Simulation summary

Compound	Space group	Functional	Hole eff. mass (directional harmonic avg.) [m_0]
Sc4ZnMgO8	F-43m, No. 216	DFT-PBEsol	1.057